DFT results

Task: estimate the LDA result for wurtzite-structure ZnO with 4.17% of its cation sites occupied by Ca (no applied stress, one quasirandom Zn46Ca2O48 supercell, single-domain homogeneous reversal by way of the h-BN-type structure) (remark: not checked against measurements).
Answer: switching barrier 114.9 meV per formula unit, energy of the reversed state relative to the start, with the dopants left in place 0.0 meV per formula unit and spontaneous polarization (half the charge switched along c) 86.4 μC/cm²

Q: What does r²SCAN give for an O atom (bonded to 3 Ga at 1.86 to 1.94 Å) in am-Ga2O3 (undefected host, quenched structure no. 1) (remark: such values missed their lab check; a learned potential made the glass)?
A: The quadrupole coupling C_Q of ¹⁷O is 6.07 MHz and the field-gradient asymmetry η is 0.33.

Task: estimate the scalar-relativistic CCSD(T) result for an isolated pair of neutral Mo and Xe atoms (lowest electronic state found, relative to the separate atoms) (remark: not checked against measurements).
Answer: interaction energy (0.35 Å apart) 8669.5 eV, interaction energy (0.4 Å apart) 5974.4 eV, interaction energy (0.45 Å apart) 4308.8 eV, interaction energy (0.5 Å apart) 3210.8 eV, interaction energy (0.6 Å apart) 1847.0 eV and interaction energy (0.7 Å apart) 1074.0 eV

Q: What does PBEsol give for anatase-type TiO2 with Ti-site co-doping by 2 Sc and 2 Ta per 8 formula units (lowest in energy of the arrangements tried, relaxed to σ_ij = 0, P-1 space group, ideal anatase frame with a ≤ b, one domain, fixed-strain response at 0 K) (remark: the same calculation in r2SCAN+rVV10 missed its lab check)?
A: The permittivity between fields of ±1 MV/cm (along a) is 53.3, the polarization induced by 1 MV/cm (along a) is 4.63 μC/cm² and the energy density stored at 1 MV/cm (along a) is 2.28 J/cm³.

Q: What does r²SCAN-D4/SMD//B3LYP-D4 with no outer waters give for the reaction [Ni(H2O)6]²⁺ + CH3S⁻ ⇌ [Ni(CH3S)(H2O)5]⁺ + H2O in aqueous solution (ligand, in any protonation state: methanethiolate) (remark: the same calculation in ωB97M-V/SMD missed its lab check; the method's mean absolute error on like measurements is 8.8 log units)?
A: The log10 of the binding constant at 25 °C is 15.3.

Task: estimate the r²SCAN result for a free-standing 0.57 nm diameter [010] nanowire of TiSi2 [Fddd] (with a the shortest axis and c the longest, 15 atoms per repeat, as Ti5Si10).
Answer: share of the bulk's bonds lost in the ideal cut (bonds of up to 3.06 Å) 44 % and share of undercoordinated atoms in the ideal cut 100 %

Task: estimate the RPBE-D3//r²SCAN+rVV10 result for InMe3 adsorbed on bare α-Al2O3(0001) (coverage 0.73 per nm², reacted: split into InCH3 (on O) and 2 × CH3 (on Al), 2 In-C bonds opened) (remark: not checked against measurements; other products may be lower).
Answer: reactive adsorption energy from the gas (negative if exothermic) -2.72 eV

Q: What does HSE06 give for SrPtGe [#198] (r²SCAN geometry)?
A: The mean Fermi velocity is 7.07 ×10⁵ m/s.

Q: What does r²SCAN+rVV10 give for the etch step (*Si)2(*SiH)Si(NH2) + HCl(g) → (*Si)2SiCl(NH2) + *SiH2 (HCl breaking the Si-Si dimer bond) on Si(100)-(2×1), with one NH2 and one H on each dimer, and every NH2 on the same side of the row (1.18 nm² cell)?
A: The change in the cell's outward dipole (at the transition state, from the surface before the step) is -0.37 e Å, the Hirshfeld charge of the reacting Cl atom (at the transition state) is -0.23 e, the Hirshfeld charge of the reacting H atom (at the transition state) is -0.03 e and the change in the cell's outward dipole (with the products adsorbed, from the surface before the step) is 0.01 e Å.

Q: What does LAK on r²SCAN geometries give for a Ga atom (neighbours O at 1.84, 1.86, 1.86 and 1.87 Å; nearest metal Ga at 3.06 Å; 4.41 Å from the defect) at an O vacancy (charge +1; the missing O was bonded to 1 In and 2 Ga; nearest metals In at 1.6 Å, Ga at 2.6 Å, Ga at 3.1 Å, Zn at 3.3 Å and Ga at 3.4 Å) in a-InGaZnO (In:Ga:Zn = 1:4:1) (remark: not checked against measurements; a learned potential made the glass; the isotropic part lacks core polarization; this form is never the stable one in HSE06)?
A: The isotropic ⁶⁹Ga hyperfine coupling is 41.5 MHz, the principal ⁶⁹Ga hyperfine value (smallest in size) is 39.9 MHz, the principal ⁶⁹Ga hyperfine value (middle in size) is 40.1 MHz and the principal ⁶⁹Ga hyperfine value (largest in size) is 44.3 MHz.

Q: What does r²SCAN give for an In atom (bonded to 5 O; 3.93 Å from the defect) at an O vacancy (charge +2; the missing O was bonded to 2 In and 1 Ga; nearest metals Ga at 1.9 Å, In at 2.2 Å, In at 2.2 Å, In at 3.4 Å and In at 3.8 Å) in a-InGaZnO (In:Ga:Zn = 3:1:1) (remark: such values missed their lab check, which had only other elements; a learned potential made the glass; includes a lasting rearrangement of the glass)?
A: The quadrupole coupling C_Q of ¹¹⁵In is -261 MHz and the field-gradient asymmetry η is 0.66.

Q: What does r²SCAN give for Al substituting for Sc at the Al3Sc(111)/Ta-terminated WC-type TaN(0001) coincidence interface (one antisite in an interface area of 0.87 nm², surface-cell ratio 1:4, relative rotation 0°, mismatch accommodated in TaN (-1.6%, -1.6%)) (remark: this method missed its lab check; an idealized interface, with no sites tried inside the TaN; the host has moments that may be an artifact; the conductor would break within itself first)?
A: The Rice-Wang change in the work of separation per antisite atom (negative if embrittling) (antisite atom on the Al3Sc fracture surface) is 0.05 eV and the change in the work of separation per area (antisite atom on the Al3Sc fracture surface) is 0.01 J/m².

Q: What does r²SCAN give for an O atom (bonded to 1 In and 3 Zn; 3.63 Å from the defect) at interstitial H (charge +1; as a hydroxyl; nearest metals Zn at 2.3 Å, Zn at 2.5 Å, In at 2.5 Å, In at 2.7 Å and In at 2.9 Å) in a-InGaZnO (In:Ga:Zn = 5:1:6) (remark: not checked against measurements; a learned potential made the glass; without the cell's charged background, about 0.2 eV higher per unit of positive charge; with the core hole its sign may differ)?
A: The initial-state O 1s binding-energy shift (relative to its element's mean in the defect-free film) is 0.00 eV and the initial-state O 1s binding-energy shift (relative to the same atom without the defect) is 0.16 eV.

Task: estimate the optB88-vdW//rev-vdW-DF2 result for atomic H adsorbed on Ru(0001) precovered with 1.9 acac per nm² (1.59 nm² cell, acac: acetylacetonate) (remark: the same calculation in rev-vdW-DF2 missed its lab check on clean surfaces).
Answer: formation energy (against H2(g)) -0.53 eV

Q: What does TASK on r²SCAN+rVV10 geometries give for Nb-doped 2H-WSe2 (P63/mmc) with 2% of W sites substituted (3.2×10²⁰ cm⁻³) (periodically doped bulk layered solid, neutral dopants, cell held at the pristine r2SCAN+rVV10 size and shape, no spin-orbit interaction) (remark: not checked against measurements)?
A: The energy of the conduction valley at 0.25 of the way from K to H relative to the band edge (undoped host) is 0.186 eV, the change on doping in the energy of the conduction valley at 0.25 of the way from K to H relative to the band edge is 0.001 eV, the depth of the valence valley at K below the valence band edge (undoped host) is 0.222 eV and the change on doping in the depth of the valence valley at K below the valence band edge is -0.022 eV.

Task: estimate the HSE06 result for a Co_{i} center in MgO (magnesium oxide) (remark: a lower state may be missing; less sure for a partly filled d or f shell; the host's gap may be too narrow; this method missed its lab check).
Answer: transition level above valence band (+3/+2) 0.41 eV, transition level below conduction band (+3/+2) 6.13 eV, transition level above valence band (+2/+1) 2.65 eV, transition level below conduction band (+2/+1) 3.88 eV, transition level above valence band (+1/0) 5.03 eV and transition level below conduction band (+1/0) 1.51 eV

Q: What does ωB97M-V//ωB97X-D3(BJ) give for the gas-phase dissociation GeMe4 → GeMe3 + CH3 (remark: not checked against measurements)?
A: The bond dissociation energy at 0 K is 3.44 eV.

Task: estimate the ωB97M-V/C-PCM//B3LYP-D4 result for the aqueous cleavage of the Si-N bond of Si(CH3)(NH2)2-NHSiH3 (a cluster model of SiCN) by F⁻ (3 further explicit waters, etchant at 1 mol/L, associative path) (remark: this method missed its lab check; the change with temperature is unreliable; ωB97M-V's Si-N barriers are far below those from measured etch rates).
Answer: log10 of the Eyring rate per bond in s⁻¹ (80 °C, 1 mol/L of etchant) -3.3

Q: What does RPBE//rev-vdW-DF2 give for a layer of atomic bromine adsorbed on silicon-terminated TiSi(210) (cell axes ordered b < c < a) (surface cell area 0.97 nm²) (remark: not checked against measurements; at best metastable in rev-vdW-DF2; lies above a mixture of thinner and denser layers in rev-vdW-DF2)?
A: The mean formation energy per adsorbate (11.3 per nm², against Br2(g)) is -0.46 eV.

Task: estimate the ωB97M-V/SMD//B3LYP-D4 result for the aqueous cleavage of the Si-Si bond of SiH2(OH)-SiH2PH2 (a cluster model of phosphorus-doped silicon) by water (adduct-free direct route in pure H₂O, 3 explicit waters in addition to the reactants) (remark: this method missed its lab check).
Answer: electronic energy of the reactant complex relative to the separated reactants -26.4 kJ/mol, electronic energy of the first transition state relative to the separated reactants (Si-O forms, Si-Si breaks and H transfer) 54.4 kJ/mol, electronic energy of the intermediate relative to the separated reactants (with the bond broken and a new group on the center) 30.9 kJ/mol, electronic energy of the second transition state relative to the separated reactants (H transfer) 45.5 kJ/mol and electronic energy of the product complex relative to the separated reactants -129.1 kJ/mol

Q: What does LAK on r²SCAN geometries give for an O atom (bonded to 2 In and 1 Zn; 3.38 Å from the defect) at an O vacancy holding one H (charge +1; as H on metal; the missing O was bonded to 2 Ga and 1 Zn; nearest metals Zn at 2.0 Å, Ga at 2.5 Å, Ga at 3.3 Å, In at 3.6 Å and In at 3.7 Å) in low-density amorphous InGaZnO4 (4.75 g/cm³) (remark: such values missed their lab check; a learned potential made the glass; includes a lasting rearrangement of the glass)?
A: The quadrupole coupling C_Q of ¹⁷O is 4.59 MHz.

Task: estimate the r²SCAN-D4//ωB97X-D3(BJ) result for the gas-phase dissociative electron attachment e⁻ + MgCl(NHtBu) → MgCl + NHtBu⁻ (remark: not checked against measurements).
Answer: thermochemical threshold energy at 0 K 2.42 eV

Task: estimate the ωB97X-D3(BJ) result for gaseous SiHClI (name: chloroiodosilyl radical).
Answer: Hirshfeld charge on the Si atom 0.22 e, Hirshfeld charge on the H atom -0.05 e, Hirshfeld charge on the Cl atom -0.11 e, Hirshfeld charge on the I atom -0.05 e, Hirshfeld spin population on the Si atom 0.68 and Hirshfeld spin population on the H atom 0.07

Q: What does B3LYP-D4/C-PCM with no outer waters give for [Cu(C2H3N)(H2O)3]⁺(aq) (distorted tetrahedral, singlet, ligand bound by 1 N; ligand, in any protonation state: acetonitrile)?
A: The O-H bond length of the most positive H is 0.970 Å, the zero-point energy is 308.4 kJ/mol and the coordination number of Cu is 4.